[r2SCAN+D3(BJ)] AsI₃ in #148, P = 0.5 GPa (remark: doubtful): harmonic average of the effective mass of holes over crystal directions = 1.014 m0